{"compound": "V2Mn3CoSn2 intermetallic", "space_group": "No. 160", "method": "MACE-MPA-0 (machine-learned potential)", "K0 [GPa]": 128}
{"compound": "BaSeBr", "space_group": "No. 71", "method": "PET-OMAD-S (machine-learned potential)", "K0 [GPa]": 23}
{"compound": "Sr4Cd5La intermetallic", "space_group": "No. 123", "method": "PBEsol", "K0 [GPa]": 32}
{"compound": "Zr3GeP", "space_group": "No. 63", "method": "PBEsol", "K0 [GPa]": 121}